## FePSe (space group P21/c), Si substituting for P, 1 in 12
PET-MAD-S 1.6 (machine-learned potential) results
substitution energy E_sub: 0.69 eV